DFT results

Calculations on interstitial O in diamond-cubic Ge (Fd-3m) with HSE06 yield a nearest-neighbour distance dNN of O (neighbour: Ge), charge 0 of 1.75 Å.